DFT results

- FeRu3Al4 (No. 229): r2SCAN rms Fermi velocity 4.69 10⁵ m/s, unscreened plasma frequency along a 4.39 eV, Drude plasma frequency for E ∥ b 4.39 eV, plasma energy along the c direction 4.39 eV